* orthorhombic MgS₃Zn₂ (space group #44), Li_Mg defect: DD-RSH-CAM (remark: further charges may be stable) charge-state transition level (1+/0) referenced to the VBM 0.66 eV, donor ionization energy (1+/0) 3.86 eV, acceptor ionization energy (0/1−) 0.71 eV, charge-state transition level (0/1−) under the CBM 3.81 eV
* zinc-blende InP (space group F-43m), Si on In's site next to Zn on In's site: HSE spin magnetic moment in the 0 charge state 0 μB
* Sr6Al7O16F (space group I-42d), Li on Sr's site, site 8d at 0.64 0.25 0.12, in the growth that favours it most: r2SCAN with HSE06 band edges (remark: further charges may be stable) E_f(q = +1, E_F = E_VBM) 2.11 eV, E_f(q = 0, E_F = E_VBM) 1.91 eV, E_f(q = -1, E_F = E_VBM) 4.04 eV
* orthorhombic B₂C₂Mg (space group #64), Al_C defect, Wyckoff site 16g, x = 0.12, y = 0.17, z = 0.22: r2SCAN with HSE06 band edges (remark: further charges may be stable) charge-state transition level (3+/2+) referenced to the VBM 0.81 eV, charge-state transition level (3+/2+) under the CBM 1.08 eV, charge-state transition level (2+/1+) referenced to the VBM 1.09 eV, charge-state transition level (2+/1+) under the CBM 0.80 eV, charge-state transition level (1+/0) referenced to the VBM 1.84 eV, donor ionization energy (1+/0) 0.05 eV
* orthorhombic Dy₂S₄Zn (space group #62), v_Zn defect: HSE (remark: further charges may be stable; 4f levels left out) charge-state transition level (4+/2+) referenced to the VBM 0.18 eV, charge-state transition level (4+/2+) under the CBM 3.14 eV, charge-state transition level (2+/0) referenced to the VBM 0.88 eV, charge-state transition level (2+/0) under the CBM 2.44 eV, charge-state transition level (0/2−) referenced to the VBM 0.97 eV, charge-state transition level (0/2−) under the CBM 2.35 eV
* hexagonal Au₂La (space group #191), neutral v_Au defect, Au-rich: r²SCAN formation enthalpy 1.35 eV
* monoclinic BiSb₃Te₆ (space group #8), Bi_Sb defect, Wyck. 2a, frac. coords. 0.69 0 0.9, most defect-favoring growth limit: r2SCAN+rVV10 with HSE06 band edges formation energy ΔE_f with the Fermi level at the center of the bandgap -0.02 eV
* α-germanium, Ga_Ge-As_Ge complex: HSE pair binding energy (p-type limit, E_F = E_v, energy cost of separating the pair) 0.53 eV, pair binding energy (E_F = E_v + E_g/2, energy cost of separating the pair) 0.53 eV, pair binding energy (n-type limit, E_F = E_c, energy cost of separating the pair) 0.53 eV, pair binding energy (neutral defects, energy cost of separating the pair) 1.28 eV
* (101) tetragonal Ca₅Sr₄ surface (space group #139), terminated by a half layer of Sr₂Ca over SrCa₂: r²SCAN outward relaxation of surface Ca atoms relative to the slab center -0.30 Å, outward relaxation of surface Sr atoms relative to the slab center -0.09 Å
* (110) monoclinic Ba₈In₈O₁₉ surface (space group #8), terminated by Ba over O and In₂O₃, from the bulk band edges: HSE ionization potential (IP) 4.18 eV
* rhombohedral Mn₃O₈Pd (space group #166): r2SCAN+U+rVV10 area-normalized exfoliation energy 22.4 meV/Å^2, exfoliation energy E_exf 55 meV per atom, ionisation energy of the monolayer 8.55 eV, electron affinity of the monolayer 6.37 eV
* orthorhombic ordered Hg₀.₅Zn₀.₅Se (space group #33), F_Se defect, 4a (0.07, 0.61, 0.65): r2SCAN+rVV10 with HSE06 band edges charge-state transition level (1+/1−) referenced to the VBM 0.92 eV, charge-state transition level (1+/1−) under the CBM 0.15 eV